First-principles data

With r²SCAN, we obtain for the (110) face of MgPtTe [F-43m, No. 216] (remark: on (110), next to Pt) an energy barrier for dissociating gaseous CH₄ on the surface (r²SCAN) of 0.96 eV, a r2SCAN activation energy for dissociation of adsorbed CH₄ of 1.06 eV, a r2SCAN transition-state energy for CH₄ dissociation of 0.96 eV and a final-state energy for CH₄ dissociation onto adjacent sites (r2SCAN) of 0.27 eV.

Calculations on the (111) face of vanadium(V) oxide (V₂O₅) [P4₂/mbc, No. 135] with r²SCAN (remark: on (111), nearest to O) yield an energy barrier for dissociating gaseous CH₄ on the surface (r²SCAN) of 2.2 eV, a r2SCAN activation energy for dissociation of adsorbed CH₄ of 2.28 eV and a r2SCAN transition-state energy for CH₄ dissociation of 2.20 eV.

Calculations on the (10-1) face of Rh₂GaAs [P2₁, No. 4] with r²SCAN (remark: on (10−1), next to Rh) yield an energy barrier for dissociating gaseous CH₄ on the surface (r²SCAN) of 0.98 eV, a r2SCAN transition-state energy for CH₄ dissociation of 0.98 eV and a final-state energy for CH₄ dissociation onto adjacent sites (r2SCAN) of 0.70 eV.

With r²SCAN, we obtain for the (110) face of Pd₅Te [C2/m, No. 12] (remark: on (110), next to Pd) an energy barrier for dissociating gaseous CH₄ on the surface (r²SCAN) of 0.74 eV, a r2SCAN activation energy for dissociation of adsorbed CH₄ of 0.87 eV, a r2SCAN transition-state energy for CH₄ dissociation of 0.74 eV and a final-state energy for CH₄ dissociation onto adjacent sites (r2SCAN) of 0.28 eV.

Calculations on the (101) face of calcium nitride hydride (Ca₂NH) [Pnma, No. 62] with r²SCAN (remark: on (101), C next to Ca, H to Ca and N) yield an energy barrier for dissociating gaseous CH₄ on the surface (r²SCAN) of 0.32 eV, a r2SCAN activation energy for dissociation of adsorbed CH₄ of 0.48 eV and a r2SCAN transition-state energy for CH₄ dissociation of 0.32 eV.

With r²SCAN, we obtain for the (130) face of CaHf₄N₆ [Cmcm, No. 63] (remark: on (130), C next to Hf, H to Hf and N) an energy barrier for dissociating gaseous CH₄ on the surface (r²SCAN) of 0.72 eV, a r2SCAN activation energy for dissociation of adsorbed CH₄ of 0.88 eV and a r2SCAN transition-state energy for CH₄ dissociation of 0.72 eV.

Calculations on the (01-12) face of Pd₇Te₂ [R-3, No. 148] with r²SCAN (remark: on (01−12), next to Pd) yield an energy barrier for dissociating gaseous CH₄ on the surface (r²SCAN) of 0.71 eV, a r2SCAN activation energy for dissociation of adsorbed CH₄ of 0.91 eV, a r2SCAN transition-state energy for CH₄ dissociation of 0.71 eV and a final-state energy for CH₄ dissociation onto adjacent sites (r2SCAN) of 0.35 eV.

Calculations on the (010) surface of Hf2Nb3Si4 [Pnma] with r²SCAN (remark: on (010), next to Hf and Nb) yield an energy barrier for dissociating gaseous CH₄ on the surface (r²SCAN) of 0.96 eV, a r2SCAN transition-state energy for CH₄ dissociation of 0.96 eV and a final-state energy for CH₄ dissociation onto adjacent sites (r2SCAN) of 0.31 eV.

With r²SCAN, we obtain for the (100) face of Sc₄Ru₂ZnGa [P4/mmm, No. 123] (remark: on the Sc2RuZn side of (100), C next to Sc, H to Ru and Sc) an energy barrier for dissociating gaseous CH₄ on the surface (r²SCAN) of 0.42 eV, a r2SCAN activation energy for dissociation of adsorbed CH₄ of 0.56 eV and a r2SCAN transition-state energy for CH₄ dissociation of 0.42 eV.

With r²SCAN, we obtain for the (10-14) face of ScTaC₂ [R-3m, No. 166] (remark: on (10−14), C next to Sc, H to C and Sc) an energy barrier for dissociating gaseous CH₄ on the surface (r²SCAN) of 1.1 eV, a r2SCAN activation energy for dissociation of adsorbed CH₄ of 1.24 eV and a r2SCAN transition-state energy for CH₄ dissociation of 1.10 eV.

Calculations on the (011) face of TaNbSi [Fmmm, No. 69] with r²SCAN (remark: on (011), next to Ta) yield an energy barrier for dissociating gaseous CH₄ on the surface (r²SCAN) of 0.06 eV, a r2SCAN activation energy for dissociation of adsorbed CH₄ of 0.33 eV and a r2SCAN transition-state energy for CH₄ dissociation of 0.06 eV.

With r²SCAN, we obtain for the (101) face of La₄Ni₃IrAl₄ [Pm, No. 6] (remark: on the LaNi side of (101), C next to La, H to La and Ni) an energy barrier for dissociating gaseous CH₄ on the surface (r²SCAN) of 0.59 eV, a r2SCAN activation energy for dissociation of adsorbed CH₄ of 0.75 eV and a r2SCAN transition-state energy for CH₄ dissociation of 0.59 eV.

With r²SCAN, we obtain for the (10-10) surface of Sc3Hf2Ge3 [P63/mcm] (remark: on the Sc side of (10−10), next to Sc) an energy barrier for dissociating gaseous CH₄ on the surface (r²SCAN) of 0.25 eV, a r2SCAN activation energy for dissociation of adsorbed CH₄ of 0.46 eV and a r2SCAN transition-state energy for CH₄ dissociation of 0.25 eV.

With r²SCAN, we obtain for the (111) surface of Zr4InGa11 [I4/mmm] (remark: on (111), C next to Zr, H to Ga and Zr) an energy barrier for dissociating gaseous CH₄ on the surface (r²SCAN) of 1.25 eV, a r2SCAN activation energy for dissociation of adsorbed CH₄ of 1.39 eV, a r2SCAN transition-state energy for CH₄ dissociation of 1.25 eV and a final-state energy for CH₄ dissociation onto adjacent sites (r2SCAN) of 1.05 eV.

Calculations on the (010) face of Zn₁₂ScZrTi₄O₇N₁₁ [Pc, No. 7] with r²SCAN (remark: on (010), C next to Zr, H to O and Zr) yield an energy barrier for dissociating gaseous CH₄ on the surface (r²SCAN) of 0.22 eV, a r2SCAN activation energy for dissociation of adsorbed CH₄ of 0.67 eV and a r2SCAN transition-state energy for CH₄ dissociation of 0.22 eV.

Calculations on the (100) face of Ra₅N₃ [C2/m, No. 12] with r²SCAN (remark: on (100), C nearest to N, H to N and Ra) yield an energy barrier for dissociating gaseous CH₄ on the surface (r²SCAN) of 0.51 eV and a r2SCAN transition-state energy for CH₄ dissociation of 0.51 eV.

With r²SCAN, we obtain for the (100) face of CdSiN₂ [Pna2₁, No. 33] (remark: on (100), C nearest to Cd, H to N) an energy barrier for dissociating gaseous CH₄ on the surface (r²SCAN) of 0.43 eV, a r2SCAN activation energy for dissociation of adsorbed CH₄ of 0.61 eV and a r2SCAN transition-state energy for CH₄ dissociation of 0.43 eV.

With r²SCAN, we obtain for the (100) face of Pd₇Se₆ [Pm-3m, No. 221] (remark: on the Pd7Se4 side of (100), next to Pd) an energy barrier for dissociating gaseous CH₄ on the surface (r²SCAN) of 0.70 eV, a r2SCAN activation energy for dissociation of adsorbed CH₄ of 0.95 eV, a r2SCAN transition-state energy for CH₄ dissociation of 0.70 eV and a final-state energy for CH₄ dissociation onto adjacent sites (r2SCAN) of 0.50 eV.

Calculations on the (10-10) face of Sc₃Hf₂Ga₃ [P6₃/mcm, No. 193] with r²SCAN (remark: on the Sc side of (10−10), next to Sc) yield an energy barrier for dissociating gaseous CH₄ on the surface (r²SCAN) of 0.25 eV, a r2SCAN activation energy for dissociation of adsorbed CH₄ of 0.50 eV and a r2SCAN transition-state energy for CH₄ dissociation of 0.25 eV.

With r²SCAN, we obtain for the (11-20) surface of Y3Zr2Sn3 [P63/mcm] (remark: on the Sn side of (11−20), next to Zr) an energy barrier for dissociating gaseous CH₄ on the surface (r²SCAN) of 0.10 eV, a r2SCAN activation energy for dissociation of adsorbed CH₄ of 0.50 eV and a r2SCAN transition-state energy for CH₄ dissociation of 0.10 eV.

With r²SCAN, we obtain for the (0001) surface of Ta27Fe24Si [R-3m] (remark: on the Ta side of (0001), next to Ta) an energy barrier for dissociating gaseous CH₄ on the surface (r²SCAN) of 0.24 eV, a r2SCAN activation energy for dissociation of adsorbed CH₄ of 0.50 eV, a r2SCAN transition-state energy for CH₄ dissociation of 0.24 eV and a final-state energy for CH₄ dissociation onto adjacent sites (r2SCAN) of -1.20 eV.

With r²SCAN, we obtain for the (511) surface of IrIn31Sb32 [Cm] (remark: on the IrIn16Sb15 side of (511), with the saddle 0.14 eV below the gas) an energy barrier for dissociating gaseous CH₄ on the surface (r²SCAN) of 0.00 eV.

Calculations on the (001) face of La₄NiRu₂Si [Pm, No. 6] with r²SCAN (remark: on the second side of (001), C next to La, H to La and Ru) yield an energy barrier for dissociating gaseous CH₄ on the surface (r²SCAN) of 0.58 eV, a r2SCAN activation energy for dissociation of adsorbed CH₄ of 0.70 eV and a r2SCAN transition-state energy for CH₄ dissociation of 0.58 eV.

With r²SCAN, we obtain for the (110) surface of Y2RuRh [Fm-3m] (remark: on (110), C next to Ru and Y, H to Ru) an energy barrier for dissociating gaseous CH₄ on the surface (r²SCAN) of 0.00 eV, a r2SCAN activation energy for dissociation of adsorbed CH₄ of 0.12 eV and a r2SCAN transition-state energy for CH₄ dissociation of 0.00 eV.